Relaxed structures from a DFT study of these cases:
- an N vacancy with added 2 H near the interface of Si3N4 on the polar faces of GaN
- an N vacancy near the interface of Si3N4 on the polar faces of GaN

They can include metastable forms and reference structures, such as a clean host or a free molecule. Learned potentials proposed many of the starting structures, and made any amorphous part.

A periodic cell (Ga75H23N145Si50, charge +1), relaxed in r2SCAN:
293
Lattice="11.4786 0 0 -0.4415 11.4701 0 -0.2932 -0.2245 23.9293" pbc="T T T"
H 7.206 10.378 0.069
N 10.206 1.216 0.482
N 0.003 6.586 0.571
N 9.165 4.381 0.68
N 7.012 1.963 0.819
N 6.129 5 0.768
N 2.192 8.857 0.823
N 10.569 9.618 0.798
N 1.724 0.424 0.875
N 3.83 2.72 0.89
N 0.76 3.537 0.858
N 3.055 5.775 0.852
N 8.312 7.352 0.936
N 5.281 8.084 0.9
N 4.399 11.108 0.878
N 7.464 10.411 1.052
Ga 8.76 2.485 1.261
Ga 1.781 7.029 1.343
Ga 9.274 10.964 1.34
Ga 0.434 1.657 1.398
Ga 5.7 3.175 1.406
Ga 10.938 4.843 1.427
Ga 4.746 6.27 1.418
Ga 10.138 7.833 1.365
Ga 0.868 10.175 1.39
Ga 6.597 0.287 1.538
Ga 3.409 0.895 1.48
Ga 2.577 4.092 1.478
Ga 7.847 5.558 1.459
Ga 3.936 9.346 1.498
Ga 7.018 8.625 1.562
N 8.811 2.507 3.28
N 10.968 4.828 3.343
N 1.695 7.094 3.336
N 10.112 7.848 3.319
N 9.244 10.939 3.316
N 3.491 0.953 3.427
N 0.372 1.742 3.361
N 5.666 3.269 3.37
N 2.572 4.014 3.417
N 7.881 5.552 3.378
N 4.817 6.325 3.383
N 3.92 9.368 3.418
N 0.83 10.123 3.366
N 6.563 0.209 3.464
N 7.013 8.617 3.468
Ga 1.698 0.451 3.988
Ga 10.105 1.242 3.996
Ga 7.028 2.019 3.975
Ga 3.91 2.747 4.021
Ga 0.808 3.515 4.001
Ga 9.215 4.272 3.984
Ga 6.107 5.039 4.013
Ga 3.026 5.817 3.975
Ga -0.046 6.6 4.005
Ga 8.357 7.335 4.012
Ga 2.132 8.861 4.012
Ga 10.548 9.646 3.975
Ga 7.483 10.426 4.017
Ga 5.24 8.09 4.05
Ga 4.358 11.162 4.059
N 7.015 2.011 5.941
N 9.217 4.289 5.934
N 3.025 5.819 5.939
N 10.537 9.654 5.932
N 1.695 0.471 5.959
N 10.1 1.239 5.957
N 3.908 2.762 5.972
N 0.812 3.526 5.954
N 6.121 5.05 5.956
N -0.065 6.588 5.955
N 8.347 7.35 5.953
N 5.236 8.107 5.985
N 2.136 8.881 5.962
N 7.468 10.422 5.967
N 4.351 11.172 6
Ga 6.57 0.225 6.574
Ga 3.454 0.984 6.598
Ga 0.388 1.748 6.61
Ga 8.774 2.509 6.579
Ga 5.675 3.265 6.581
Ga 2.579 4.038 6.584
Ga 10.98 4.797 6.583
Ga 7.888 5.564 6.558
Ga 4.787 6.313 6.578
Ga 1.711 7.092 6.573
Ga 10.105 7.885 6.58
Ga 7.014 8.632 6.559
Ga 3.901 9.383 6.585
Ga 0.816 10.164 6.595
Ga 9.232 10.927 6.592
N 6.555 0.221 8.537
N 8.768 2.519 8.531
N 5.665 3.268 8.533
N 2.576 4.039 8.545
N 10.984 4.8 8.54
N 7.882 5.583 8.503
N 4.787 6.31 8.528
N 1.705 7.094 8.517
N 10.099 7.918 8.533
N 7.004 8.642 8.508
N 3.897 9.377 8.527
N 3.453 0.995 8.554
N 0.395 1.757 8.583
N 0.818 10.172 8.564
N 9.23 10.936 8.551
Ga 6.998 2.011 9.146
Ga 9.2 4.315 9.13
Ga 6.126 5.046 9.139
Ga -0.074 6.61 9.106
Ga 8.334 7.368 9.11
Ga 5.236 8.102 9.094
Ga 7.458 10.424 9.125
Ga 4.323 11.169 9.125
Ga 1.713 0.473 9.238
Ga 10.098 1.255 9.174
Ga 3.896 2.777 9.195
Ga 0.837 3.539 9.232
Ga 3.016 5.816 9.168
Ga 2.13 8.873 9.153
Ga 10.548 9.689 9.236
N -0.114 6.643 11.028
N 5.25 8.085 11.041
N 10.082 1.278 11.12
N 6.991 2.006 11.108
N 9.177 4.352 11.067
N 6.13 5.032 11.096
N 3.008 5.833 11.119
N 8.326 7.398 11.05
N 2.135 8.844 11.102
N 7.456 10.429 11.093
N 4.292 11.13 11.068
N 1.73 0.471 11.213
N 3.893 2.795 11.155
N 0.834 3.565 11.241
N 10.554 9.744 11.265
Ga 6.5 0.204 11.607
Ga 10.942 4.876 11.649
Ga 6.991 8.637 11.603
Ga 3.916 9.325 11.635
Ga 8.767 2.568 11.697
Ga 5.667 3.261 11.725
Ga 7.858 5.64 11.714
Ga 4.792 6.306 11.681
Ga 1.632 7.058 11.695
Ga 10.076 7.922 11.731
Ga 3.502 0.994 11.826
Ga 0.373 1.744 11.837
Ga 9.167 11.021 11.794
Ga 2.614 4.092 11.924
Ga 0.916 10.149 11.882
H 3.846 1.111 13.387
H 0.27 1.537 13.379
N 6.346 0.044 13.475
N 8.864 2.886 13.574
N 10.722 5.193 13.584
N 5.046 6.221 13.581
N 1.308 7.143 13.618
N 9.944 7.851 13.648
N 6.979 8.623 13.624
N 4.011 8.755 13.635
N 8.025 5.82 13.66
N 1.605 9.887 13.742
N 5.663 3.2 13.819
N 3.002 4.359 13.797
N 8.628 11.31 13.863
H 6.638 3.479 13.996
H -0.072 4.538 14.008
H 4.128 9.693 14.045
Si 9.079 4.545 14.097
Si 8.364 7.462 14.2
Si 2.322 8.375 14.178
Si 7.048 10.442 14.185
Si 4.61 4.728 14.334
Si -0.284 6.829 14.253
Si 5.378 7.734 14.274
H 0.595 2.701 14.444
H 9.398 10.845 14.368
Si 5.814 1.397 14.468
Si 8.87 1.57 14.711
N 0.624 3.449 15.143
Si 1.309 10.662 15.182
Si 2.222 4.046 15.301
N 1.772 0.849 15.515
N 7.306 1.502 15.461
N 9.221 4.245 15.749
N 4.91 0.688 15.811
N 10.261 1.709 15.777
N -0.319 10.5 15.782
N 3.4 2.935 15.931
N 5.414 7.834 15.933
N 8.309 7.845 15.888
N 6.798 10.284 15.868
N -0.408 6.798 16.021
N 2.589 7.916 15.952
Si 10.662 3.38 16.124
N 4.684 5.092 16.068
H 1.632 7.571 16.133
Si 0.115 0.737 16.274
Si 3.276 1.313 16.258
H 9.097 5.015 16.397
N 2.018 5.412 16.388
Si 6.581 0.302 16.507
Si 6.81 8.626 16.471
Si 3.556 6.355 16.599
Si 9.711 7.581 16.868
Si 2.661 9.509 16.97
Si 4.424 3.655 17.083
Si 0.515 5.726 17.197
H 6.524 2.666 17.297
Si -0.228 10.169 17.456
N 11.075 4.159 17.583
N 5.63 2.627 17.786
H 6.706 6.119 17.838
N 2.842 1.292 17.908
N 10.187 8.929 17.85
N -0.098 0.355 17.983
N 1.36 9.9 18.043
N 9.316 6.4 18.055
N 6.989 8.937 18.148
N 7.005 0.387 18.174
H 2.443 0.432 18.251
N 3.833 6.665 18.29
N 3.349 3.983 18.373
N 0.563 6.739 18.65
Si 7.831 5.989 18.784
Si 3.631 8.286 18.828
Si 7.386 10.516 18.864
Si 2.695 2.56 19.04
Si 9.965 3.848 18.981
Si 5.839 1.381 19.14
N 9.613 2.179 19.114
H 8.614 2.085 19.26
N 8.233 4.407 19.298
Si 10.502 6.449 19.344
Si 10.412 0.69 19.409
Si 3.794 5.259 19.394
N 8.988 10.717 19.413
Si 9.936 9.224 19.536
Si 6.603 8.276 19.681
Si 1.413 9.978 19.813
N 5.055 -0.033 19.879
N 2.332 8.485 19.942
N 1.226 2.821 19.959
N 10.814 4.893 20.044
N 4.903 8.381 20.075
N 5.292 4.689 20.155
Si 1.512 7.022 20.187
N 3.784 2.107 20.255
N 2.336 5.515 20.338
N 7.378 6.896 20.251
N 9.808 7.7 20.268
N -0.167 9.789 20.347
Si 7.005 4.007 20.42
N 6.81 9.876 20.368
N 2.127 0.115 20.456
N 6.435 2.381 20.45
Si 0.944 4.423 20.619
H 4.585 7.718 20.785
Si 4.888 3.138 20.91
Si 5.053 10.086 20.928
Si 3.757 0.389 20.964
H -0.405 10.54 21.004
Si 1.162 1.426 21.077
N 11.018 0.828 21.166
Si 8.678 7.324 21.484
H 0.173 8.181 21.609
N 0.586 7.25 21.675
N 3.523 10.158 21.753
Si 7.474 10.136 21.98
N 8.488 0.311 22.151
N 7.297 4.307 22.151
N 0.649 4.728 22.324
N 8.321 8.727 22.338
N 9.473 5.966 22.371
H 7.668 0.801 22.522
Si 9.881 1.231 22.53
N 10.089 2.977 22.533
N 4.495 3.624 22.496
H 5.436 6.125 22.539
N 5.831 10.306 22.535
N 4.141 0.982 22.567
N 1.665 2.218 22.553
Si -0.257 6.139 22.709
Si 8.912 4.336 22.831
Si 5.746 4.734 22.954
Si 3.404 2.391 23.102
Si 0.353 3.263 23.072
Si 4.288 10.933 23.085
H 1.959 8.666 23.731
H 10.197 9.375 23.707
H 5.021 7.907 23.811
H 7.979 7.275 23.855

A periodic cell (Ga75H23N145Si50, charge +1), relaxed in r2SCAN:
293
Lattice="11.4786 0 0 -0.4415 11.4701 0 -0.2932 -0.2245 23.9293" pbc="T T T"
H 7.19 10.366 0.061
N 10.2 1.212 0.484
N -0.008 6.578 0.581
N 9.161 4.376 0.682
N 7.006 1.96 0.822
N 6.126 4.997 0.771
N 2.183 8.849 0.823
N 10.56 9.613 0.798
N 1.716 0.419 0.87
N 3.824 2.716 0.888
N 0.754 3.531 0.861
N 3.047 5.769 0.857
N 8.306 7.348 0.937
N 5.272 8.078 0.892
N 4.386 11.097 0.859
N 7.451 10.405 1.044
Ga 8.753 2.481 1.262
Ga 1.773 7.023 1.345
Ga 9.261 10.957 1.333
Ga 0.429 1.651 1.399
Ga 5.694 3.174 1.403
Ga 10.931 4.836 1.433
Ga 4.741 6.266 1.413
Ga 10.129 7.829 1.369
Ga 0.86 10.17 1.386
Ga 6.581 0.28 1.523
Ga 3.406 0.888 1.467
Ga 2.572 4.085 1.479
Ga 7.842 5.554 1.46
Ga 3.931 9.34 1.49
Ga 7.007 8.619 1.555
N 8.807 2.504 3.281
N 10.964 4.824 3.348
N 1.689 7.09 3.339
N 10.107 7.845 3.323
N 9.237 10.935 3.312
N 3.487 0.949 3.42
N 0.368 1.737 3.362
N 5.662 3.266 3.37
N 2.568 4.009 3.418
N 7.878 5.548 3.381
N 4.812 6.321 3.382
N 3.915 9.364 3.413
N 0.824 10.12 3.364
N 6.556 0.205 3.455
N 7.008 8.613 3.464
Ga 1.696 0.447 3.984
Ga 10.1 1.237 3.994
Ga 7.022 2.013 3.969
Ga 3.906 2.741 4.017
Ga 0.805 3.51 4.002
Ga 9.21 4.268 3.985
Ga 6.103 5.036 4.011
Ga 3.022 5.813 3.973
Ga -0.05 6.597 4.007
Ga 8.351 7.333 4.011
Ga 5.234 8.086 4.047
Ga 2.128 8.858 4.009
Ga 10.543 9.644 3.972
Ga 7.475 10.423 4.011
Ga 4.353 11.158 4.053
N 7.013 2.008 5.939
N 9.215 4.287 5.937
N 3.023 5.816 5.94
N 10.535 9.653 5.932
N 1.693 0.468 5.958
N 10.099 1.237 5.957
N 3.906 2.759 5.971
N 0.811 3.523 5.956
N 6.119 5.047 5.956
N -0.067 6.586 5.958
N 8.345 7.349 5.953
N 5.233 8.105 5.984
N 2.134 8.879 5.962
N 7.466 10.42 5.964
N 4.348 11.17 5.997
Ga 6.567 0.223 6.57
Ga 3.452 0.982 6.596
Ga 0.386 1.745 6.608
Ga 8.771 2.506 6.577
Ga 5.673 3.262 6.578
Ga 2.578 4.036 6.583
Ga 10.979 4.795 6.584
Ga 7.886 5.562 6.557
Ga 4.785 6.311 6.576
Ga 1.71 7.09 6.573
Ga 10.102 7.884 6.579
Ga 7.011 8.631 6.556
Ga 3.899 9.381 6.583
Ga 0.814 10.162 6.593
Ga 9.229 10.925 6.59
N 6.556 0.22 8.536
N 8.768 2.518 8.531
N 5.665 3.267 8.533
N 2.577 4.039 8.547
N 10.985 4.799 8.542
N 7.882 5.582 8.504
N 4.787 6.309 8.528
N 1.706 7.094 8.52
N 10.099 7.917 8.534
N 7.004 8.642 8.507
N 3.896 9.377 8.528
N 3.453 0.995 8.554
N 0.396 1.757 8.584
N 0.818 10.172 8.565
N 9.231 10.936 8.551
Ga 6.999 2.011 9.144
Ga 9.202 4.314 9.128
Ga 6.126 5.045 9.137
Ga -0.073 6.61 9.105
Ga 8.334 7.368 9.108
Ga 5.237 8.101 9.09
Ga 7.458 10.424 9.124
Ga 4.324 11.17 9.123
Ga 1.714 0.473 9.236
Ga 10.099 1.255 9.173
Ga 3.897 2.776 9.195
Ga 0.839 3.538 9.233
Ga 3.017 5.816 9.169
Ga 2.13 8.874 9.153
Ga 10.549 9.689 9.234
N -0.11 6.644 11.029
N 8.329 7.399 11.05
N 5.252 8.084 11.039
N 10.086 1.279 11.121
N 6.996 2.009 11.108
N 9.182 4.353 11.067
N 6.131 5.033 11.097
N 3.011 5.834 11.123
N 2.137 8.848 11.108
N 7.458 10.43 11.094
N 4.296 11.132 11.068
N 1.732 0.472 11.213
N 3.897 2.795 11.157
N 0.839 3.566 11.246
N 10.558 9.746 11.268
Ga 6.503 0.207 11.605
Ga 10.946 4.877 11.649
Ga 6.992 8.638 11.6
Ga 3.921 9.328 11.629
Ga 8.772 2.568 11.697
Ga 5.67 3.262 11.723
Ga 7.861 5.639 11.71
Ga 4.796 6.307 11.684
Ga 1.635 7.058 11.694
Ga 10.078 7.923 11.728
Ga 3.504 0.995 11.828
Ga 0.376 1.745 11.839
Ga 9.171 11.022 11.793
Ga 2.62 4.092 11.929
Ga 0.919 10.153 11.883
H 3.827 1.107 13.389
H 0.277 1.536 13.383
N 6.354 0.053 13.473
N 8.881 2.888 13.576
N 10.73 5.201 13.588
N 5.052 6.226 13.586
N 1.312 7.151 13.62
N 9.945 7.856 13.646
N 6.979 8.624 13.623
N 4.018 8.759 13.631
N 8.031 5.818 13.654
N 5.674 3.201 13.822
N 3.016 4.358 13.804
N 1.617 9.894 13.764
N 8.636 11.314 13.864
H 6.649 3.484 13.995
H -0.062 4.55 14.01
H 4.135 9.7 14.036
Si 9.087 4.548 14.097
Si 8.363 7.46 14.191
Si 2.331 8.379 14.174
Si 7.052 10.445 14.182
Si 4.623 4.73 14.341
Si -0.281 6.839 14.254
Si 5.382 7.74 14.277
H 0.608 2.717 14.443
H 9.407 10.845 14.366
Si 5.835 1.405 14.473
Si 8.887 1.573 14.714
N 0.637 3.46 15.148
Si 1.307 10.671 15.196
Si 2.236 4.059 15.311
N 1.789 0.856 15.526
N 7.324 1.504 15.464
N 4.925 0.694 15.81
N 10.277 1.722 15.792
N 9.229 4.253 15.751
N -0.335 10.528 15.763
N 5.403 7.839 15.943
N 8.299 7.831 15.877
N 2.597 7.94 15.947
N 6.797 10.282 15.86
N 3.398 2.941 15.955
N -0.402 6.821 16.027
Si 10.675 3.398 16.128
N 4.7 5.091 16.074
H 1.645 7.58 16.118
Si 0.143 0.765 16.276
Si 3.299 1.315 16.268
H 9.093 5.019 16.401
N 2.035 5.437 16.386
Si 6.599 0.303 16.508
Si 6.814 8.63 16.482
Si 3.594 6.375 16.608
Si 9.686 7.569 16.868
Si 2.739 9.495 16.978
Si 4.437 3.66 17.099
Si 0.528 5.742 17.193
H 6.54 2.684 17.297
Si -0.33 10.175 17.42
N 11.093 4.185 17.579
N 5.648 2.625 17.786
H 6.719 6.111 17.83
N 2.873 1.297 17.922
N 10.123 8.934 17.853
N -0.04 0.344 17.989
N 1.227 9.613 18.041
N 9.322 6.394 18.058
N 7.059 8.937 18.14
N 7.049 0.389 18.168
H 1.009 8.597 18.208
N 3.832 6.666 18.299
H 2.607 0.439 18.374
N 3.36 3.999 18.385
N 0.573 6.792 18.65
Si 7.828 6.001 18.796
Si 3.682 8.261 18.927
Si 7.413 10.505 18.867
Si 2.697 2.583 19.047
Si 9.972 3.871 18.979
Si 5.893 1.369 19.134
H 8.638 2.075 19.105
N 9.645 2.193 19.084
N 8.241 4.412 19.302
Si 10.504 6.47 19.345
Si 10.436 0.708 19.416
Si 3.812 5.277 19.413
N 9.017 10.742 19.408
Si 9.923 9.235 19.561
Si 6.551 8.291 19.672
N 5.065 0.002 19.872
N 1.201 2.829 19.939
N 10.831 4.918 20.033
N 2.31 8.48 19.964
N 4.916 8.461 20.016
Si 1.423 9.969 19.952
N 5.301 4.683 20.158
N 7.376 6.913 20.237
Si 1.526 7.011 20.249
N 3.727 2.14 20.308
N 9.812 7.706 20.277
N 2.131 0.135 20.425
N 6.432 2.383 20.447
Si 7.008 4.01 20.424
N 2.335 5.506 20.352
N -0.178 9.791 20.397
N 6.842 9.887 20.363
Si 0.941 4.423 20.626
Si 4.887 3.139 20.913
Si 5.024 10.024 20.875
Si 3.775 0.417 20.956
H -0.437 10.58 21.009
Si 1.166 1.45 21.07
N 11.025 0.838 21.164
Si 8.655 7.328 21.479
H 0.157 8.174 21.636
N 0.581 7.25 21.709
N 3.484 10.184 21.709
Si 7.449 10.127 21.976
N 8.479 0.303 22.159
N 7.298 4.299 22.154
N 0.636 4.724 22.328
N 8.319 8.728 22.346
N 9.463 5.963 22.369
H 7.657 0.803 22.513
Si 9.868 1.227 22.535
N 1.663 2.223 22.549
N 10.083 2.972 22.532
N 4.503 3.627 22.501
H 5.448 6.13 22.537
N 5.798 10.276 22.51
N 4.15 0.985 22.569
Si -0.275 6.131 22.723
Si 8.906 4.333 22.833
Si 5.748 4.743 22.954
Si 3.412 2.395 23.097
Si 0.345 3.257 23.076
Si 4.274 10.916 23.056
H 1.95 8.651 23.731
H 10.179 9.364 23.707
H 5.013 7.899 23.802
H 7.976 7.273 23.856

A periodic cell (Ga75H23N145Si50, charge +1), relaxed in r2SCAN:
293
Lattice="11.4786 0 0 -0.4415 11.4701 0 -0.2932 -0.2245 23.9293" pbc="T T T"
H 7.185 10.355 0.056
N 10.196 1.206 0.484
N -0.013 6.572 0.581
N 9.154 4.373 0.683
N 7.002 1.956 0.812
N 6.122 4.994 0.774
N 2.179 8.844 0.82
N 10.557 9.609 0.796
N 4.381 11.09 0.843
N 1.713 0.414 0.861
N 3.823 2.711 0.889
N 0.749 3.526 0.862
N 3.043 5.764 0.851
N 8.303 7.344 0.939
N 5.269 8.073 0.891
N 7.445 10.4 1.037
Ga 8.747 2.478 1.267
Ga 1.771 7.017 1.347
Ga 9.258 10.951 1.336
Ga 0.428 1.645 1.401
Ga 5.693 3.169 1.405
Ga 10.926 4.831 1.435
Ga 4.735 6.262 1.418
Ga 10.127 7.825 1.372
Ga 0.858 10.166 1.387
Ga 6.575 0.276 1.517
Ga 3.402 0.882 1.466
Ga 2.57 4.081 1.481
Ga 7.837 5.551 1.466
Ga 3.927 9.335 1.488
Ga 7.003 8.614 1.557
N 8.806 2.501 3.279
N 10.963 4.82 3.348
N 1.69 7.086 3.337
N 10.107 7.842 3.322
N 9.236 10.932 3.309
N 6.554 0.202 3.448
N 3.486 0.945 3.416
N 0.369 1.733 3.361
N 5.662 3.263 3.368
N 2.568 4.006 3.417
N 7.877 5.546 3.382
N 4.811 6.318 3.381
N 3.915 9.362 3.409
N 0.824 10.117 3.361
N 7.007 8.611 3.463
Ga 1.697 0.443 3.988
Ga 10.1 1.234 3.995
Ga 7.021 2.009 3.971
Ga 3.906 2.737 4.019
Ga 0.805 3.506 4.004
Ga 9.209 4.265 3.987
Ga 6.102 5.033 4.013
Ga 3.022 5.81 3.977
Ga -0.049 6.594 4.008
Ga 8.352 7.331 4.013
Ga 5.233 8.084 4.047
Ga 2.128 8.855 4.009
Ga 10.544 9.642 3.974
Ga 7.474 10.421 4.011
Ga 4.352 11.155 4.054
N 7.015 2.006 5.936
N 9.218 4.285 5.935
N 3.026 5.814 5.939
N 10.539 9.652 5.929
N 1.698 0.466 5.957
N 10.102 1.236 5.955
N 3.908 2.756 5.97
N 0.814 3.52 5.955
N 6.121 5.046 5.955
N -0.063 6.584 5.955
N 8.348 7.348 5.952
N 5.236 8.104 5.981
N 2.137 8.878 5.958
N 7.468 10.421 5.961
N 4.35 11.169 5.995
Ga 6.569 0.222 6.572
Ga 3.455 0.98 6.602
Ga 0.392 1.742 6.612
Ga 8.774 2.505 6.577
Ga 5.675 3.262 6.579
Ga 2.582 4.034 6.586
Ga 10.982 4.793 6.584
Ga 7.889 5.561 6.557
Ga 4.788 6.31 6.578
Ga 1.714 7.089 6.574
Ga 10.107 7.883 6.58
Ga 7.013 8.63 6.557
Ga 3.902 9.38 6.585
Ga 0.82 10.16 6.597
Ga 9.233 10.923 6.589
N 6.559 0.222 8.535
N 8.773 2.519 8.528
N 5.67 3.269 8.531
N 2.583 4.038 8.546
N 10.991 4.797 8.538
N 7.887 5.584 8.501
N 4.794 6.311 8.526
N 1.715 7.095 8.517
N 10.109 7.918 8.531
N 7.011 8.644 8.503
N 3.902 9.377 8.525
N 9.239 10.936 8.547
N 3.459 0.993 8.558
N 0.406 1.752 8.585
N 0.828 10.171 8.565
Ga 7.002 2.014 9.145
Ga 9.207 4.316 9.127
Ga 6.131 5.047 9.139
Ga -0.062 6.609 9.105
Ga 8.342 7.37 9.104
Ga 5.243 8.104 9.094
Ga 7.465 10.427 9.119
Ga 4.329 11.165 9.129
Ga 10.106 1.256 9.169
Ga 3.903 2.776 9.198
Ga 0.844 3.536 9.232
Ga 3.024 5.817 9.171
Ga 2.139 8.872 9.164
Ga 10.56 9.69 9.237
Ga 1.723 0.467 9.251
N -0.094 6.641 11.023
N 8.343 7.405 11.042
N 5.267 8.089 11.037
N 10.095 1.284 11.113
N 6.999 2.016 11.107
N 9.188 4.359 11.063
N 6.141 5.039 11.096
N 3.023 5.833 11.119
N 2.15 8.844 11.109
N 7.469 10.44 11.083
N 4.303 11.126 11.072
N 1.747 0.461 11.235
N 3.904 2.796 11.158
N 0.842 3.562 11.241
N 10.574 9.75 11.265
Ga 6.509 0.211 11.597
Ga 10.954 4.879 11.647
Ga 7.008 8.648 11.592
Ga 8.779 2.573 11.689
Ga 5.676 3.273 11.732
Ga 7.869 5.65 11.707
Ga 4.806 6.315 11.685
Ga 1.65 7.059 11.708
Ga 10.099 7.923 11.717
Ga 3.93 9.319 11.663
Ga 3.522 0.995 11.827
Ga 0.384 1.74 11.838
Ga 9.185 11.026 11.78
Ga 2.62 4.094 11.92
Ga 0.94 10.132 11.923
H 3.912 1.129 13.392
H 0.267 1.522 13.38
N 6.362 0.064 13.465
N 8.886 2.898 13.564
N 10.734 5.191 13.586
N 5.055 6.236 13.585
N 1.332 7.102 13.618
N 9.983 7.855 13.63
N 7.024 8.654 13.603
N 4.029 8.751 13.626
N 8.045 5.842 13.653
N 9.088 -0.131 13.844
N 5.655 3.222 13.827
N 2.989 4.355 13.796
N 1.606 9.825 13.794
H 6.624 3.506 14.02
H -0.066 4.531 14.002
Si 9.089 4.557 14.086
H 4.112 9.679 14.064
Si -0.253 6.828 14.247
Si 8.399 7.486 14.168
Si 7.075 10.47 14.154
Si 4.585 4.76 14.34
Si 5.396 7.75 14.286
Si 2.34 8.303 14.268
H 0.559 2.672 14.433
H 9.414 10.874 14.354
Si 5.804 1.411 14.452
Si 8.875 1.586 14.701
N 0.609 3.408 15.143
Si 1.296 10.595 15.229
Si 2.203 4.018 15.292
N 7.307 1.538 15.446
N 1.79 0.796 15.535
N 9.209 4.245 15.74
N 4.927 0.68 15.814
N 10.251 1.705 15.801
N -0.369 10.512 15.783
N 3.378 2.917 15.94
N 2.727 7.899 15.931
N 5.543 7.871 15.923
N 8.377 7.892 15.859
N 6.866 10.343 15.853
N -0.426 6.792 16.015
Si 10.648 3.381 16.126
N 4.598 5.13 16.067
Si 0.135 0.752 16.261
Si 3.292 1.291 16.264
H 9.078 5.013 16.388
N 1.945 5.366 16.379
Si 6.888 8.686 16.378
Si 6.606 0.338 16.489
Si 3.387 6.352 16.603
Si 9.735 7.556 16.848
Si 2.666 9.343 16.916
Si 4.397 3.68 17.074
Si 0.485 5.748 17.178
H 6.519 2.715 17.285
Si -0.354 10.183 17.441
N 11.047 4.178 17.58
N 5.624 2.655 17.77
H 6.697 6.144 17.818
N 2.877 1.281 17.921
N 10.081 8.94 17.895
N -0.051 0.359 17.996
N 9.301 6.418 18.061
H 8.237 8.734 18.104
N 7.227 8.964 18.119
N 1.179 9.602 18.079
N 7.032 0.417 18.167
H 0.957 8.585 18.23
N 3.761 6.644 18.284
H 2.612 0.416 18.361
N 3.331 3.988 18.375
N 0.547 6.788 18.651
Si 7.809 5.993 18.778
Si 3.633 8.258 18.857
Si 7.437 10.629 18.929
Si 2.679 2.571 19.036
Si 9.953 3.87 18.973
Si 5.853 1.414 19.119
N 9.624 2.197 19.124
H 8.639 2.098 19.348
N 8.219 4.418 19.297
Si 10.461 0.736 19.429
Si 3.778 5.273 19.394
Si 10.49 6.465 19.351
N 9.043 10.761 19.451
Si 9.967 9.248 19.633
Si 6.554 8.302 19.696
N 5.062 0.029 19.86
N 1.187 2.818 19.938
N 4.925 8.537 19.872
N 10.806 4.913 20.036
N 2.314 8.463 19.974
Si 1.433 9.959 19.96
N 5.278 4.7 20.153
N 7.372 6.926 20.224
Si 1.52 7.002 20.249
N 3.725 2.149 20.295
N 9.807 7.706 20.293
N 2.127 0.141 20.416
N 6.419 2.402 20.439
Si 6.984 4.029 20.421
N 2.312 5.489 20.351
N 6.849 9.9 20.353
N -0.154 9.787 20.483
Si 0.921 4.415 20.622
Si 5.006 10.05 20.836
Si 3.767 0.432 20.942
Si 4.87 3.157 20.91
Si 1.168 1.45 21.078
H -0.407 10.608 21.06
N 11.03 0.836 21.185
Si 8.653 7.327 21.493
N 0.578 7.24 21.713
H 0.179 8.176 21.658
N 3.476 10.183 21.68
Si 7.436 10.136 21.986
N 8.467 0.31 22.158
N 7.287 4.312 22.15
N 0.619 4.717 22.325
N 8.299 8.732 22.338
N 9.453 5.964 22.375
H 7.651 0.81 22.527
Si 9.864 1.226 22.549
N 10.072 2.969 22.534
N 4.495 3.627 22.503
H 5.432 6.13 22.543
N 5.78 10.274 22.483
N 4.137 0.981 22.56
N 1.664 2.227 22.551
Si -0.28 6.127 22.727
Si 8.896 4.33 22.835
Si 5.738 4.744 22.961
Si 4.258 10.91 23.04
Si 3.407 2.392 23.1
Si 0.339 3.255 23.079
H 1.943 8.642 23.728
H 10.185 9.363 23.705
H 5.009 7.89 23.801
H 7.97 7.259 23.858
